Compound  Space group  Case  Theory  Remark  E_form [eV]
tetragonal Ga4AgIr3La2  #115  neutral vacancy on the Ga sublattice (site 3 of 3), 30-atom simulation cell, with respect to the elemental phases  r2SCAN+SOC  doubtful: it includes the strain energy of another functional's geometry  1.66
tetragonal BiAu3Pd12  #123  neutral vacancy on the Au sublattice (site 2 of 2), 32-atom simulation cell, with respect to the elemental phases  rev-vdW-DF2  doubtful: it includes the strain energy of another functional's geometry  1.52
rhombohedral Sn4Pd2Sb  #166  neutral vacancy on the Sn sublattice (4-fold site), 28-atom simulation cell, with respect to the elemental phases  r²SCAN  -  0.67
trigonal B3N2As  #156  neutral vacancy on the B sublattice (site 3 of 6), 48-atom simulation cell, with respect to the elemental phases  AM05  doubtful: it includes the strain energy of another functional's geometry  -3.04
trigonal AlGaBP3  #156  neutral B on the P site (site 2 of 6), 48-atom simulation cell, with respect to the elemental phases  SevenNet-l3i5+D3(BJ) (machine-learned potential)  -  2.62
Hf2TaSe6  -  neutral Hf-on-Ta antisite in a sheet, 36-atom cell, from the pure elements  vdW-DF2  doubtful: it includes the strain energy of another functional's geometry  -1.75
orthorhombic BaTeSe  #44  neutral vacancy on the Ba sublattice (next to 3 Se and 4 Te), 36-atom simulation cell, with respect to the elemental phases  PET-OMAD-S (machine-learned potential)  -  4.70
tetragonal AgScLa2  #99  neutral vacancy on the Ag sublattice, 32-atom simulation cell, with respect to the elemental phases  MACE-MPA-0 (machine-learned potential)  -  1.25
rhombohedral CuAg6  #148  neutral Ne in an interstitial position, 28-atom simulation cell, Cu-rich chemical potentials  PET-OMat-S (machine-learned potential)  -  2.83
tetragonal CuAg5  #123  neutral vacancy on the Cu sublattice, 24-atom simulation cell, Cu-rich chemical potentials  r2SCAN+SOC  doubtful: it includes the strain energy of another functional's geometry  0.44
tetragonal Pd5Nb4  #139  neutral Pd on the Nb site, 27-atom simulation cell, Pd-rich chemical potentials  HSE  doubtful: it includes the strain energy of another functional's geometry  -0.98
SnGeO2  P4/nmm  neutral H interstitial, 32-atom cell, from the pure elements  DFT-LDA  doubtful: it includes the strain energy of another functional's geometry  0.96